Computed values

1. Sr2Pd2Ag [P4/mbm], (100) surface, 11.1 Å film: TM (remark: doubtful: it includes the strain energy of another functional's geometry) surface energy 0.92 J/m²